## hydrogenated amorphous silicon carbide (SiC:H) with 42% H (modelled as Si40C44H60), one triplet O2 molecule, at one cell's bottleneck, centred 1.66 Å from the nearest atom of the undisturbed glass, closest contact O to H 1.99 Å
PBE0-D3(BJ) on r2SCAN+rVV10 geometries results
remark: not checked against measurements; the glass is a bond-switching model; the search can miss sites where the gas takes an electron or reacts
E_TS − E_gas for permeation (TS: highest point of the easiest path through the glass, gas: free-gas reference state): 0.89 eV
activation energy for diffusion, from the most stable site to the top of the easiest path through the glass: 0.90 eV

## organosilicate glass (SiCOH) with one methyl group to each Si (modelled as Si22C22O33H66), one CO2 molecule, at one cell's bottleneck, centred 1.25 Å from the nearest atom of the undisturbed glass, closest contact O to H 2.51 Å
rev-vdW-DF2 on r2SCAN+rVV10 geometries results
remark: not checked against measurements; the glass is a bond-switching model; the gas only turns or shifts at the saddle; one of the path's saddles is unconfirmed, so the barrier may be too low
E_TS − E_gas for permeation (TS: highest point of the easiest path through the glass, gas: free-gas reference state): 0.10 eV
activation energy for diffusion, from the most stable site to the top of the easiest path through the glass: 0.37 eV